compound & system & method & remark & NQCC C_Q for ¹⁷O [MHz] & asymmetry parameter of the nuclear quadrupole interaction \\
\hline
amorphous InGaZnO4 generated with a cooling rate of 3 K/ps & O atom (bonded to 2 In and 1 Zn; 1.79 Å from the defect) at interstitial H (charge +1; as a hydroxyl; nearest metals Ga at 2.3 Å, Ga at 2.6 Å, In at 2.8 Å, In at 3.1 Å and In at 3.1 Å) & r2SCAN & such values missed their lab check; a learned potential made the glass & 2.79 & 0.24 \\